DFT results

[PBEsol] tetragonal Nb2PbCaO6 in P4/mmm, #123: formation enthalpy = -2.5 eV/atom